DFT results

Hg8Cd3PtTe8S4 [Cm] was studied in r²SCAN+rVV10, where its E_form equals -0.23 eV per atom.